We ran r2SCAN+rVV10 on CsUSe2 [R-3m, no. 166] and found that its formation enthalpy is -1.6 eV atom⁻¹.